Calculated properties

We ran DFT (r2SCAN) on a nearest-neighbor Sc<sub>Hf</sub>–Sc<sub>Hf</sub> pair in monoclinic HfO<sub>2</sub> in P2<sub>1</sub>/c, monoclinic (q = 0) and found that its Bader atomic charge at a single O site (distance to defect centre: 1.2 Å) is -1.37 e, its Bader atomic charge at a single O site (distance to defect centre: 1.9 Å) is -0.71 e, its Bader atomic charge at a single O site (distance to defect centre: 2.4 Å) is -1.31 e, its Bader atomic charge at a single O site (distance to defect centre: 2.7 Å) is -1.34 e, its Bader atomic charge at a single O site (distance to defect centre: 2.8 Å) is -1.35 e and its 2-atom average QTAIM charge for the lower-valued of 2 kinds of O site 3.0 Å from the defect centre is -1.35 e.

We ran HSE06-D3(BJ)//r2SCAN+rVV10 with a ωB97M-V cluster correction on the reaction Zn-O-H* + AlMe3 → Zn-O-AlMe2* + CH4 (next cycle's ligand exchange; following O-H* + ZnMe2 → O-ZnMe* + CH4 and then O-ZnMe* + H2O → O-Zn(OH)* + CH4; the grafted Zn is bonded to one O and one OH of the surface) on α-cristobalite SiO<sub>2</sub>(101) with a single-silanol density of 4.9 nm⁻² (computational cell spanning 1.63 nm^2) (remark: not checked against measurements) and found that its pre-reaction adsorption energy (negative = energetically favorable) is -1.85 eV, its energy of reaction ΔE<sub>r</sub> (reactants and products both separated) is -2.13 eV and its reaction energy ΔE<sub>r</sub> before product desorption, referenced to the separated reactants is -2.04 eV.

We ran LAK on r2SCAN geometries on an O atom (neighbours Ga at 1.86 Å (which has 4 O), Ga at 1.98 Å (5 O), Zn at 2.01 Å (4 O), Zn at 2.18 Å (5 O); 3.94 Å from the defect) at interstitial H (charge -1; as H on metal; nearest metals Zn at 1.6 Å, Zn at 1.7 Å, Ga at 3.2 Å, Ga at 3.2 Å and Ga at 3.5 Å) in amorphous Ga-Zn oxide (Ga:Zn = 1:1) (remark: such values missed their lab check; a learned potential made the glass; usually not the lowest form at this charge; includes a lasting rearrangement of the glass; the sign means little, as η is near 1) and found that its C_Q (e²qQ/h) of ¹⁷O is 2.85 MHz and its asymmetry parameter of the nuclear quadrupole interaction is 0.93.

We ran DD-r2SCAN on a nearest-neighbor Sb<sub>Si</sub>–Te<sub>Si</sub> pair in Si-I (ground-state configuration in each charge state) (remark: the pair may not be bound) and found that its lowest principal value of the elastic dipole tensor for q = +2, E<sub>F</sub> = E<sub>VBM</sub> (positive = expansive) is 14.2 eV, its middle of the three eigenvalues of the elastic dipole P, charge state q = +2, Fermi level pinned at the VBM, P > 0 for expansion is 14.2 eV and its maximum eigenvalue of the elastic dipole tensor P<sub>ij</sub> for q = +2 and E<sub>F</sub> = E<sub>VBM</sub> (positive = expansive) is 19.0 eV.

We ran PBE0-D3(BJ)/SMD//B3LYP-D4 on H<sub>3</sub>PO<sub>4</sub>-mediated Si–N bond breaking with H<sub>3</sub>O⁺ participation in the Si(OH)<sub>2</sub>F-NHSiH<sub>3</sub> cluster model of SiN_x in aqueous media (3 extra explicit H2O, [preassociated etchant] = 1 M, associative mechanism) (remark: this method missed its lab check; ωB97M-V's Si-N barriers are far below those from measured etch rates) and found that its ΔG‡ at 25 °C (maximum rise in G from the reactants or any prior minimum) is 28.2 kJ/mol and its log10 of the per-bond transition state theory rate in s⁻¹ at 25 °C with 1 M preformed etchant complex is 7.9.

When an In atom (with a share of the trapped electrons; neighbours O at 2.17, 2.18, 2.20, 2.37 and 2.37 Å; nearest metal In at 2.86 Å; 2.74 Å from the defect) at interstitial H (charge -1; as a hydroxyl; nearest metals Zn at 2.6 Å, Ga at 2.7 Å, In at 2.7 Å, In at 2.7 Å and Zn at 3.1 Å) in amorphous In-Ga-Zn oxide (In:Ga:Zn = 2:1:1) is calculated with r2SCAN ΔSCF (remark: not checked against measurements; a learned potential made the glass; it may ionize in a larger cell; metals trap two of the electrons, and in HSE06 such forms are almost never as stable as charge +1; without the cell's charged background, about 0.2 eV higher per unit of positive charge), the In 3d core-level binding energy shift relative to the In average in the defect-free film is -0.31 eV.

When N<sub>O</sub> in hexagonal La<sub>2</sub>O<sub>3</sub> in P-3m1, trigonal (net spin moment: 0 μB for charge +5, 1 μB for charge +4) is calculated with DD-r2SCAN (remark: an unsure charge correction), the generalized coordinate change ΔQ, charge states +5/+4 is 3.59 amu^½ Å and the largest atomic displacement between the +5 and +4 charge states is 0.17 Å.

We ran PBEsol on HSE06 geometries on a nearest-neighbor Hf<sub>Al</sub>–O<sub>i</sub> pair in α-Al<sub>2</sub>O<sub>3</sub> in R-3c, rhombohedral (charge 0, spin 1/2, about C1 symmetry, nucleus: Al with 7 O at 1.88 to 2.12 Å, 1.98 Å from the atom with the most spin) (remark: this charge is never the stable one; the sign means little, as η is near 1) and found that its quadrupole coupling constant C<sub>Q</sub>(²⁷Al) is -2.11 MHz.